DFT results

HSE06 ΔSCF on r2SCAN geometries predicts that an In atom (with a share of the trapped electrons; neighbours O at 2.04, 2.10, 2.29 and 2.37 Å; nearest metal Ga at 2.59 Å; 1.54 Å from the defect) at an O vacancy (charge 0; the missing O was bonded to 3 In and 1 Ga; nearest metals In at 1.5 Å, Ga at 1.8 Å, In at 2.6 Å, In at 2.7 Å and Ga at 3.2 Å) in low-density amorphous InGaZnO4 (5.53 g/cm³) (remark: not checked against measurements; a learned potential made the glass; includes a lasting rearrangement of the glass) has a core-electron binding energy shift ΔCEBE of In 3d from the In mean in the defect-free film of 0.01 eV.